{"formula": "reaction Rh(Cp)* → Rh* + (Cp)* on Rh(211)", "xc": "RPBE//rev-vdW-DF2", "energy barrier for the surface reaction from the adsorbed initial state [eV]": 0.58}
{"formula": "the reaction Ru(dmbd)(CO)3* → Ru(CH3C(CH)C(CH2)CH3)(CO)3* + H* on Ru(0001) precovered with 10.1 H per nm²", "case": "1.59 nm² cell, dmbd: 2,3-dimethylbutadiene", "xc": "optB88-vdW//rev-vdW-DF2", "remark": "the same calculation in rev-vdW-DF2 missed its lab check on clean surfaces' barriers; the search may have missed a lower arrangement of the layer", "energy barrier for the surface reaction from the adsorbed initial state [eV]": 0.75, "E_TS relative to the gas-phase reactant [eV]": -2.29}
{"formula": "SiCl3I_ads → SiCl3_ads + I_ads on silicon-terminated tetragonal WSi2(112)", "xc": "rev-vdW-DF2", "remark": "this method missed its lab check", "energy barrier for the surface reaction from the adsorbed initial state [eV]": 0.32, "E_TS relative to the gas-phase reactant [eV]": -0.20}
{"formula": "the reaction SiHCH3* → CH3* + SiH* on Si-terminated ZrSi2(021) (axes c < a < b)", "xc": "RPBE//rev-vdW-DF2", "energy barrier for the surface reaction from the adsorbed initial state [eV]": 1.55}
{"formula": "reaction chain-C6* → CCCC* + C2* on Al-terminated γ-TiAl(110)", "case": "chain-C6: a chain of bare carbon atoms", "xc": "RPBE//rev-vdW-DF2", "energy barrier for the surface reaction from the adsorbed initial state [eV]": 1.15}
{"formula": "elementary step AlH(CH3)2* → Al(CH3)2* + H* over Al/Ni-terminated NiAl(110) with 12.8 Al adatoms per nm²", "case": "0.94 nm² cell", "xc": "RPBE//rev-vdW-DF2", "remark": "the surface itself rearranges; the top lies below the separated reactants or products", "energy barrier for the surface reaction from the adsorbed initial state [eV]": 0.19, "E_TS relative to the gas-phase reactant [eV]": -0.63, "transition-state energy relative to that on the clean surface, both referenced to the gas phase [eV]": 0.37}
{"formula": "SiHOH_ads → SiOH_ads + H_ads on silicon-terminated tetragonal MoSi2(112)", "xc": "rev-vdW-DF2", "remark": "this method missed its lab check", "energy barrier for the surface reaction from the adsorbed initial state [eV]": 0.67}
{"formula": "cleavage of iodine from surface-bound SiH3I, with SiH3 and I both staying adsorbed, on NbSi2(10-12) terminated by silicon", "xc": "optB88-vdW//rev-vdW-DF2", "remark": "the same calculation in rev-vdW-DF2 missed its lab check; it probably has a faster way to split", "energy barrier for the surface reaction from the adsorbed initial state [eV]": 0.20, "E_TS relative to the gas-phase reactant [eV]": -0.33}
{"formula": "elementary step Rh(C2H5)Cl2* → Rh(C2H4)Cl2* + H* at the Al/Rh-terminated (110) surface of RhAl", "xc": "RPBE//rev-vdW-DF2", "energy barrier for the surface reaction from the adsorbed initial state [eV]": 1.16}
{"formula": "reaction CH3CH2CH3* → CH3CH2CH2* + H* on Ru/Si-terminated CsCl-type RuSi(110)", "xc": "RPBE//rev-vdW-DF2", "remark": "the reactant is unbound in this method, so this means little", "energy barrier for the surface reaction from the adsorbed initial state [eV]": 1.38}
{"formula": "the reaction BCl3* → BCl2* + Cl* on Mo(321) precovered with 23.4 B per nm²", "case": "1.11 nm² cell", "xc": "r2SCAN+rVV10//rev-vdW-DF2", "remark": "the same calculation in rev-vdW-DF2 missed its lab check on clean surfaces' barriers; the surface itself rearranges; the layer rearranges into a lower form than its reference; an adsorbed state may be short-lived; the layer has a lower arrangement that the search missed; the saddle has no imaginary mode on a rigid slab; counts from the reactant's rearranged layer", "energy barrier for the surface reaction from the adsorbed initial state [eV]": 0.03}
{"formula": "reaction Co(tmeda)* → Co* + tmeda* on Si-terminated CoSi2(111) precovered with 2.7 Co per nm²", "case": "1.12 nm² cell, tmeda: tetramethylethylenediamine", "xc": "RPBE//rev-vdW-DF2", "remark": "the barrier may be far too high, as the path may not begin at the reactant's lowest pose", "energy barrier for the surface reaction from the adsorbed initial state [eV]": 1.13, "reverse activation barrier from the separately adsorbed products [eV]": 1.16, "transition-state energy relative to that on the clean surface, both referenced to the gas phase [eV]": 0.55}